{"formula": "Hg3SeS2", "sg": "Cmc21", "xc": "r²SCAN+rVV10", "nearest neighbours (Hg–S) [Å]": 2.55, "nearest neighbours (Hg–Se) [Å]": 2.65}
{"formula": "AlCu₄", "sg": "P2₁3, #198", "case": "positive charge carriers (holes)", "xc": "r²SCAN+SOC", "remark": "The undoped crystal's own electrons and holes change the coefficient by 10 μV/K or more up to 10²¹ per cm³ at 300 K, up to 10²¹ at 600 K and up to 10²¹ at 900 K, and the second set's often at heavier doping and lower temperature too. Those values hang on the overlap, and on giving electrons and holes the same relaxation time. r2SCAN can close a real gap. HSE06 gives these bands no gap", "highest power factor over relaxation time (300 K) [×10¹⁰ W/(m K² s)]": 0.91, "highest power factor over relaxation time (600 K) [×10¹⁰ W/(m K² s)]": 0.97, "highest power factor over relaxation time (900 K) [×10¹⁰ W/(m K² s)]": 0.87}
{"formula": "protoenstatite (MgSiO₃)", "case": "at 300 K", "xc": "r²SCAN", "frequency below which heat is carried in 100 nm grains (50%) [cm-1]": 131, "frequency below which heat is carried in 100 nm grains (90%) [cm-1]": 366}
{"formula": "Re₂K₄OCl₁₀", "sg": "I4/mmm, #139", "xc": "r²SCAN+rVV10 and HSE06", "electronic permittivity": 3.18, "ionic permittivity": 3.56, "refractive index": 1.78, "birefringence": 0.182, "reflectance below the gap": 0.079, "electronic polarisability [Å³ per formula unit]": 42.8}
{"formula": "Cu2O", "sg": "Pn-3m", "case": "holes", "xc": "PBEsol on HSE06 bands+SOC", "density of states mass of all valleys at 300 K [m_e]": 0.83, "effective density of states at 300 K [×10¹⁹ per cm³]": 1.9, "modelled Seebeck coefficient at 1e18 per cm3 at 300 K [μV/K]": 460, "modelled highest power factor at 300 K [μW/(cm K²)]": 32, "electronic permittivity": 7.20, "static permittivity": 8.1}
{"formula": "USiO4", "sg": "I41/amd", "experiment": "refractive index = 1.83 (coffinite, at 589 nm, average index, synthetic)", "xc": "HSE", "electronic permittivity": 3.81, "refractive index": 1.95, "birefringence": 0.004, "reflectance below the gap": 0.104, "electronic polarisability [Å³ per formula unit]": 8.87}
{"formula": "BaAl4S7", "sg": "Pmn21", "xc": "r²SCAN", "strongest Raman line [cm-1]": 264, "strongest Raman line percent of area": 49, "strongest Raman line efficiency [×10⁻⁹ per cm per sr]": 460, "total Raman efficiency [×10⁻⁹ per cm per sr]": 930, "mean electronic permittivity": 4.55}
{"formula": "tetragonal PtS", "case": "positive charge carriers (holes)", "xc": "PBEsol on HSE06 bands+SOC", "remark": "Along at least one direction, the mobility isn't converged", "conductivity mass at 300 K (a) [m_e]": 0.43, "conductivity mass at 300 K (c) [m_e]": 3.4}
{"formula": "rutile MgF₂", "sg": "P4₂/mnm, #136", "xc": "r²SCAN", "specific heat at 300 K [J/(g K)]": 0.981}
{"formula": "C₁₄H₈Li₂O₄", "sg": "P2₁/c, #14", "case": "electrons in the conduction band", "xc": "r²SCAN+SOC", "highest power factor over relaxation time (300 K) [×10¹⁰ W/(m K² s)]": 9.9, "highest power factor over relaxation time (600 K) [×10¹⁰ W/(m K² s)]": 14, "highest power factor over relaxation time (900 K) [×10¹⁰ W/(m K² s)]": 14}
{"formula": "InBi₂S₄Cl", "sg": "C2/m, #12", "xc": "r²SCAN+rVV10", "mean phonon frequency (Bi) [cm-1]": 72, "mean phonon frequency (In) [cm-1]": 116, "mean phonon frequency (S) [cm-1]": 234, "mean phonon frequency (Cl) [cm-1]": 126}
{"formula": "ThBa₂S₆", "sg": "P4₂/nmc, #137", "xc": "r²SCAN+rVV10 and r²SCAN", "strongest infrared line [cm-1]": 292, "strongest infrared line's intensity [km/mol]": 1157, "total infrared intensity [km/mol]": 3037, "highest polar longitudinal frequency [cm-1]": 500}